r2SCAN-D4//ωB97X-D3(BJ) gives the gas-phase dissociative ionization e⁻ + GaMeEt → GaMe⁺ + C2H5 + 2 e⁻ (remark: not checked against measurements) a thermochemical onset at 0 K of 8.92 eV. B2GP-PLYP-D3(BJ)//ωB97X-D3(BJ) gives the gas-phase reaction e + TaCl2(OH) → TaCl(OH) + Cl⁺ + 2e (remark: not checked against measurements; a ground state's spin is unsure) a thermochemical onset at 0 K of 17.83 eV. B2GP-PLYP-D3(BJ)//ωB97X-D3(BJ) gives the gas-phase dissociative electron attachment e⁻ + TiF2(NH2) → TiF2⁻ + NH2 (remark: not checked against measurements) a thermochemical onset at 0 K of 3.09 eV. r2SCAN-D4//ωB97X-D3(BJ) predicts that the gas-phase dissociative electron attachment e⁻ + Rh(C5Me5)(CO) → Rh(C5Me5)⁻ + CO (remark: not checked against measurements; a ground state's spin is unsure) has a thermochemical onset at 0 K of 1.74 eV. r2SCAN-D4//ωB97X-D3(BJ) predicts that electron-impact cracking of TeHI gas to TeI⁺ + H + 2e⁻ (remark: not checked against measurements) has a thermochemical onset at 0 K of 10.75 eV. ωB97M-V//ωB97X-D3(BJ) predicts that dissociative electron capture by gaseous CoF(CO)2 to give Co(CO)2⁻ and atomic fluorine (remark: not checked against measurements; a ground state's spin is unsure; spin-contaminated) has a thermochemical onset at 0 K of 4.00 eV. CCSD(T)//ωB97X-D3(BJ) predicts that electron-impact cracking of SnH(NH2) gas to Sn(NH2)⁺ + H + 2e⁻ (remark: not checked against measurements) has a thermochemical onset at 0 K of 9.31 eV. B2GP-PLYP-D3(BJ)//ωB97X-D3(BJ) predicts that the gas-phase ion-pair formation e⁻ + SiH2=NH → SiHNH⁺ (rearranged) + H⁻ + e⁻ (parent molecule: silanimine) (remark: not checked against measurements) has a thermochemical onset at 0 K of 8.86 eV. PBE0-D3(BJ)//ωB97X-D3(BJ) gives the gas-phase dissociative ionization e⁻ + CH2C≡CH → C2H + CH2⁺ + 2 e⁻ (parent molecule: propargyl radical) (remark: not checked against measurements) a thermochemical onset at 0 K of 16.92 eV. r2SCAN-D4//ωB97X-D3(BJ) predicts that the gas-phase dissociative electron attachment e⁻ + AlMeBr → AlMe + Br⁻ (remark: not checked against measurements) has a thermochemical onset at 0 K of -0.03 eV. ωB97M-V//ωB97X-D3(BJ) predicts that the gas-phase dissociative ionization e⁻ + CH2ClBr → CH2Br⁺ + Cl + 2 e⁻ has a thermochemical onset at 0 K of 11.96 eV. r2SCAN-D4//ωB97X-D3(BJ) predicts that electron-impact cracking of GeOCl gas to GeCl⁺ + O + 2e⁻ (remark: not checked against measurements) has a thermochemical onset at 0 K of 11.77 eV. r2SCAN-D4//ωB97X-D3(BJ) predicts that the gas-phase ion-pair formation e⁻ + Ga(O)Me → GaMe⁺ + O⁻ + e⁻ (remark: not checked against measurements) has a thermochemical onset at 0 K of 10.83 eV. r2SCAN-D4//ωB97X-D3(BJ) gives the gas-phase dissociative electron attachment e⁻ + SiH2Et → SiHEt + H⁻ (remark: not checked against measurements) a thermochemical onset at 0 K of 2.41 eV. ωB97M-V//ωB97X-D3(BJ) predicts that dissociative electron capture by gaseous GeOCl2 to give GeCl2⁻ and atomic oxygen (remark: not checked against measurements) has a thermochemical onset at 0 K of 1.73 eV. ωB97M-V//ωB97X-D3(BJ) predicts that the gas-phase dissociative ionization e⁻ + AgCl(C2H4) → AgCl⁺ + C2H4 + 2 e⁻ (remark: not checked against measurements) has a thermochemical onset at 0 K of 10.91 eV. PBE0-D3(BJ)//ωB97X-D3(BJ) predicts that the gas-phase ion-pair formation e⁻ + CuCl(thf) → CuCl⁻ + THF⁺ + e⁻ (thf: tetrahydrofuran) (remark: not checked against measurements) has a thermochemical onset at 0 K of 9.06 eV. PBE0-D3(BJ)//ωB97X-D3(BJ) predicts that the gas-phase dissociative ionization e⁻ + ZnCl(acac) → Zn(acac) + Cl⁺ + 2 e⁻ (acac: acetylacetonato) (remark: not checked against measurements) has a thermochemical onset at 0 K of 17.52 eV. B2GP-PLYP-D3(BJ)//ωB97X-D3(BJ) gives the gas-phase dissociative ionization e⁻ + HfCl2(NEtMe) → HfCl(NEtMe)⁺ (rearranged) + Cl + 2 e⁻ (remark: not checked against measurements) a thermochemical onset at 0 K of 11.34 eV. PBE0-D3(BJ)//ωB97X-D3(BJ) predicts that gas-phase dissociative attachment (e + Sr(O2CH)2 → O2CH + Sr(O2CH)⁻) (remark: not checked against measurements) has a thermochemical onset at 0 K of 4.64 eV. B2GP-PLYP-D3(BJ)//ωB97X-D3(BJ) predicts that the gas-phase dissociative ionization e⁻ + SnF2I → SnF2⁺ + I + 2 e⁻ (remark: not checked against measurements) has a thermochemical onset at 0 K of 11.65 eV. ωB97M-V//ωB97X-D3(BJ) gives the gas-phase dissociative ionization e⁻ + SnMe2(CF3) → SnMe2⁺ + CF3 + 2 e⁻ (remark: not checked against measurements) a thermochemical onset at 0 K of 9.44 eV. B2GP-PLYP-D3(BJ)//ωB97X-D3(BJ) gives the dissociative attachment process e + InH2F → F⁻ + InH2 in the gas phase (remark: not checked against measurements) a thermochemical onset at 0 K of 1.72 eV. B2GP-PLYP-D3(BJ)//ωB97X-D3(BJ) gives the gas-phase dissociative ionization e⁻ + BH2(NEtMe) → BH(NEtMe) + H⁺ + 2 e⁻ (remark: not checked against measurements) a thermochemical onset at 0 K of 18.03 eV.